Calculated properties

SiH$_3$SiH$_2$SiH$_2$* on CsCl-structured RuSi(110), Ru/Si-terminated, precovered with 12.3 O nm⁻² (simulation cell of 0.97 nm² in the surface plane) was studied in rev-vdW-DF2 (remark: this method missed its lab check on clean surfaces; the surface itself rearranges; the layer rearranges into a lower form than its reference; an adsorbate has partly split; the search may have missed a lower arrangement of the layer; may include a further rebuilding of the surface), where its change in adsorption energy from the clean surface (positive if weaker) equals 3.10 eV.
A $\mathrm{Zr_{Ga}}$-$\mathrm{V_{Ga}}$ pair in monoclinic Ga$_2$O$_3$ (charge-state-specific ground-state geometry) was studied in HSE06 (remark: not checked against measurements), where its change in formation energy at a hydrostatic volume change of -1.5% (charge -2, Fermi level at the valence band top) equals 156 meV, its change in formation energy at a hydrostatic volume change of +1.5% (charge -2, Fermi level at the valence band top) equals -169 meV, its change in formation energy at -2% biaxial strain in the (001) plane (charge -2, Fermi level at the valence band top) equals 60 meV, its change in formation energy at +2% biaxial strain in the (001) plane (charge -2, Fermi level at the valence band top) equals -399 meV, its change in formation energy at -1% strain under uniaxial stress along [100] (charge -2, Fermi level at the valence band top) equals 81 meV and its change in formation energy at +1% strain under uniaxial stress along [100] (charge -2, Fermi level at the valence band top) equals -95 meV.
A $\mathrm{Rh_{Al}}$ center in alpha-Al$_2$O$_3$ (R$\bar{3}$c) (charge +2, spin 1, about C1 symmetry, nucleus: O with 3 Al at 1.89 to 2.06 Å and 1 Rh at 1.90 Å, 1.9 Å from the atom with the most spin) was studied in HSE06, where its principal ¹⁷O hyperfine value (smallest in size) equals 6.41 MHz, its principal ¹⁷O hyperfine value (middle in size) equals 7.36 MHz, its principal ¹⁷O hyperfine value (largest in size) equals -39.0 MHz and its core-polarization part of the isotropic ¹⁷O hyperfine coupling equals 11.9 MHz.
Within r²SCAN, a Zn atom (bonded to 4 O; 3.74 Å from the defect) at an O vacancy (charge +2; the missing O was bonded to 2 Ga and 1 Zn; nearest metals Ga at 2.7 Å, Ga at 3.2 Å, Ga at 3.3 Å, Zn at 3.4 Å and Ga at 3.5 Å) in a-Ga-Zn-O (cation ratio Ga:Zn = 1:1) (remark: not checked against measurements; a learned potential made the glass; includes a lasting rearrangement of the glass; without the cell's charged background, about 0.2 eV higher per unit of positive charge; with the core hole its sign may differ) is found to have an initial-state Zn 1s binding-energy shift (relative to its element's mean in the defect-free film) of -0.34 eV and an initial-state Zn 1s binding-energy shift (relative to the same atom without the defect) of -0.15 eV.
Within HSE06 on r2SCAN geometries, an O atom (bonded to 3 In and 1 Zn; 3.16 Å from the defect) at an O vacancy holding two H (charge 0; as two H on metals; the missing O was bonded to 3 In and 1 Ga; nearest metals Ga at 1.9 Å, In at 2.3 Å, In at 2.4 Å, In at 2.8 Å and Zn at 3.3 Å) in low-density a-InGaZnO$_4$ (ρ = 5.53 g/cm³) (remark: such values missed their lab check; a learned potential made the glass; includes a lasting rearrangement of the glass) is found to have a quadrupole coupling C_Q of ¹⁷O of -1.85 MHz.
Within HSE06 ΔSCF on r2SCAN geometries, an In atom (with a share of the trapped electrons; neighbours O at 2.16, 2.30, 2.44, 2.47 and 2.56 Å; nearest metal Zn at 2.69 Å; 1.86 Å from the defect) at an O vacancy holding one H (charge -1; as H on metal; the missing O was bonded to 1 In and 2 Zn; nearest metals Zn at 1.8 Å, In at 1.9 Å, Zn at 1.9 Å, In at 3.1 Å and Ga at 3.5 Å) in amorphous In-Ga-Zn oxide (In:Ga:Zn = 3:1:2) (remark: not checked against measurements; a learned potential made the glass; it may ionize in a larger cell; metals trap two of the electrons, and in HSE06 such forms are almost never as stable as charge +1; without the cell's charged background, about 0.2 eV higher per unit of positive charge) is found to have a core-level In 3d binding-energy shift (relative to its element's mean in the defect-free film) of -0.50 eV.
An O atom (in C5HF6O2; bonded to C, and to Ti of the surface; one of 2 alike) of reacted hexafluoroacetylacetone (enol) (split into C5HF6O2 (on Ti) and H (on O)) on clean rutile TiO$_2$(110) (at a coverage of 0.87/nm²) was studied in PBEsol ΔSCF on r2SCAN+rVV10 geometries (remark: its lab check passed, but had no case like this; other products may be lower), where its core-level O 1s binding energy (from the vacuum level of the adsorbate-free surface, calibrated to one measured line) equals 537.74 eV and its core-level O 1s binding-energy shift (relative to the substrate's own line) equals 1.62 eV.
the sublimation Mg2(C8H11N2)2(tBu)2(s) → Mg2(C8H11N2)2(tBu)2(g) (C8H11N2 has SMILES CC(C)N=Cc1ccc[n-]1) (molecular crystal, space group P-1, 1 formula unit per primitive cell) was studied in r2SCAN+rVV10//rev-vdW-DF2 (remark: the same calculation in rev-vdW-DF2 missed its lab check on differences between like compounds), where its static sublimation energy (no vibrations) equals 174.1 kJ/mol and its sublimation enthalpy at 298 K equals 169.6 kJ/mol.
Within r2SCAN+rVV10, EtSH adsorbed on Ge(111), with one H on each top Ge atom (associative (non-dissociative) adsorption at 0.80 nm⁻²) (remark: not checked against measurements) is found to have an adsorption energy (negative if bound) of -0.26 eV.
An O atom (bonded to 3 In at 2.08 to 2.12 Å) in a-In-Zn-O (cation ratio In:Zn = 1:1) (pristine structure from quench run 5) was studied in r2SCAN with semicore states (remark: such values missed their lab check; a learned potential made the glass), where its quadrupole coupling C_Q of ¹⁷O equals 6.25 MHz.
Within PBE0-D3(BJ)//ωB97X-D3(BJ), the product complex of the gas-phase ligand exchange Mo((CH3)3CN)2(N(CH3)2)2 + SiH2Cl2 → MoH((CH3)3CN)2(N(CH3)2) + SiHCl2N(CH3)2 (in the singlet electronic state) (remark: not checked against measurements) is found to have an enthalpy at 298 K relative to the separated reactants of -63.4 kJ/mol.
Within rev-vdW-DF2, bond scission in (CH3)2NNH2* to give N(CH3)2* and NH2* on Rh(111) with a pre-existing NH adlayer of density 7.9 nm⁻² (lateral cell area: 1.01 nm²) (remark: this method missed its lab check on clean surfaces' barriers; the layer rearranges into a higher form than its reference, and a lower one may exist; it binds differently on the clean surface) is found to have an energy of the transition state less that on the clean surface, both relative to the gas of 1.97 eV.
Within r2SCAN molecular dynamics, the recoil ejection of HfBr from the surface of hydroxylated monoclinic HfO2(001), with 7.6 bridging OH per nm², then modified (OH replaced by Br: 3.8 per nm²) (kick along the outward normal to the group HfBr as a whole with ligands that it shared with its neighbours, which has 5 Hf-O and 1 Br-Hf bonds to the surface and whose Hf lies 2.60 Å below the highest atom, 1.06 nm² cell at 0 K, one trajectory after a recoil of 11.91 eV, the departing fragment being the kicked atoms with any ligands that hung on them, less any that have broken away) (remark: may be off, as the trajectory didn't conserve energy well) is found to have a rise of the departing fragment (at 253.3 fs) of 3.50 Å, a rise of the departing fragment (at 313.3 fs) of 4.01 Å, a rise of the departing fragment (at 368.52 fs) of 4.51 Å, a rise of the departing fragment (at 424.74 fs) of 5.00 Å, a rise of the departing fragment (at 499.67 fs) of 5.50 Å and a rise of the departing fragment (at 595.02 fs) of 6.00 Å.
The band of the O-H stretch of hydrogen-bonded OH bonded to Si (2 modes per cell) at the reacting site after the step Hf-O-H* + SiH(NMe2)3 → Hf-O-SiH(NMe2)2* + HNMe2 (earlier: HfCl4 binds at O-H and loses Cl as HCl, then H2O replaces the grafted group's Cl with OH, releasing HCl (three times)) on α-cristobalite SiO2(101) with 4.9 single silanols per nm² (1.6 nm² cell) was studied in rev-vdW-DF2 (remark: such values missed their lab check in r2SCAN+rVV10; the product may have lower forms), where its harmonic wavenumber (intensity-weighted mean) equals 3059 cm-1.
Al on Mg's site next to a vacancy of Mg in MgO (Fm-3m) (charge +1, spin 1, about C2v symmetry, nucleus: Mg with 6 O at 2.05 to 2.14 Å, 2.14 Å from the atom with the most spin, mean of 4 alike) was studied in r2SCAN on HSE06 geometries (remark: the sign means little, as η is near 1), where its quadrupole coupling eQVzz/h of ²⁵Mg equals -2.22 MHz.
The recoil ejection of SiF from the surface of H/Si(110) (initially one H atop each surface Si) with 0.8 × 10¹⁴ cm⁻² of the H replaced by F (surface-normal impulse toward the vacuum on all of SiF, linked to the slab by 3 Si–Si bonds, its Si located 1.31 Å below the uppermost atom, 1.25 nm² cell at 0 K) was studied in r²SCAN, where its mean length of its Si-Si bonds to the surface (before the kick) equals 2.34 Å, its Si-F bond length within the group (before the kick) equals 1.63 Å and its total Bader charge of the group (before the kick) equals 0.01 e.
Within harmonic transition-state theory on RPBE//rev-vdW-DF2, the reaction Ru(Me-amd)2(CO)2* + O* → Ru(CH3NC(CH3)NCH2)(Me-amd)(CO)2* + OH* on Ru(0001) (Me-amd: N,N'-dimethylacetamidinate) (remark: the barrier may be far too high, as the path may not begin at the reactant's lowest pose) is found to have a log10 of the forward rate constant in s⁻¹ (200 °C, per site at unit coverages) of -0.6, a log10 of the forward rate constant in s⁻¹ (300 °C, per site at unit coverages) of 1.8, a log10 of the forward rate constant in s⁻¹ (400 °C, per site at unit coverages) of 3.5 and a log10 of the backward rate constant in s⁻¹ (300 °C, per site at unit coverages) of 3.6.
A $\mathrm{Ar_{i}}$ center in MgAl$_2$O$_4$ spinel (Fd$\bar{3}$m) was studied in G₀W₀@r2SCAN + r2SCAN relaxation energies (remark: not converged with the cell's size; a lower state may be missing; the carriers may be the host's own; the host's gap may be too narrow; the carriers probably lie mostly on the host's atoms; not checked against measurements), where its transition level above valence band (+1/0) equals 3.30 eV.
Within r2SCAN+rVV10, the band of the bend of NH bonded to Hf and Si (one mode per cell) at the reacting site before the step N-Hf(NH2)(NEtMe)2* + NH3 → N-Hf(NH2)2(NEtMe)* + HNEtMe (earlier: Hf(NEtMe)4 binds at N-H and loses NEtMe as HNEtMe, then NH3 replaces the grafted group's NEtMe with NH2, releasing HNEtMe) on β-Si$_3$N$_4$(0001) (NH$_2$: 6.0 nm⁻², NH: 6.0 nm⁻²) (lateral cell size 1.5 nm²) is found to have a share of the named motion in the band of 65 %.
A surface Si atom (bonded to 4 Ti and 3 Si, and to Sn of the adsorbate; level with the adsorbate-free surface's top heavy atom) beside intact adsorbed Sn(NMe2)4 on bare C54-TiSi2(001) (coverage 0.64 per nm²) was studied in PBEsol ΔSCF on r2SCAN+rVV10 geometries (remark: its lab check passed, but had no case like this; the thin slab distorts; the surface is metastable, as it has a lower form; partly dissociated, with a bond stretched by over 18%; at best metastable, as a reacted form is lower), where its core-level Si 2p3/2 binding energy (from the Fermi level, calibrated to one measured line) equals 99.34 eV and its core-level Si 2p3/2 binding-energy shift (relative to the substrate's own line) equals 0.18 eV.
Within r2SCAN with HSE06 band edges, a $\mathrm{B_{O}}$ center in wurtzite ZnO (best-case growth conditions for incorporation, μ_B = -1.73 eV and μ_O = -3.28 eV with the elemental standard states as zero) (remark: an unsure finite-size correction; not checked against measurements) is found to have a formation energy with Fermi level at valence band top (charge +5) of -3.70 eV, a formation energy with Fermi level at valence band top (charge +4) of -2.76 eV and a formation energy with Fermi level in mid gap of 1.15 eV.
Within HSE06-D3(BJ)//r2SCAN+rVV10, the reaction Al* + 3 F* + SiBr4(g) → Al vacancy + AlF2Br(g) + SiFBr3(g) at a top Al atom (originally bonded to 6 F) on α-AlF$_3$(01$\bar{1}$2) at its sixfold-coordinated site (lateral cell area of 1.92 nm²) (remark: r2SCAN+rVV10 missed its lab check on which materials etch) is found to have an overall reaction energy per atom removed of 5.04 eV.
Within PBEsol, Sn-doped t-ZrO$_2$ (P42/nmc, 6.25% Sn on cation sites) (epitaxial constraint: polar phase (001), biaxial strain -2%, orientation of lowest energy for this phase, 1 SQS, Zr$_{30}$Sn$_2$O$_{64}$) (remark: not checked against measurements) is found to have a shortest edge of the pseudocubic cell of 4.947 Å, a middle edge of the pseudocubic cell of 5.158 Å and a longest edge of the pseudocubic cell of 5.213 Å.
Within LAK on r2SCAN geometries, an O atom (bonded to 2 In and 1 Ga; 2.94 Å from the defect) at an O vacancy (charge +2; the missing O was bonded to 3 In; nearest metals In at 2.1 Å, In at 2.3 Å, In at 2.4 Å, In at 3.0 Å and In at 3.2 Å) in amorphous oxide with a metal composition of In:Ga:Zn = 5:1:6 (remark: such values missed their lab check; a learned potential made the glass) is found to have a quadrupole coupling C_Q of ¹⁷O of 4.59 MHz.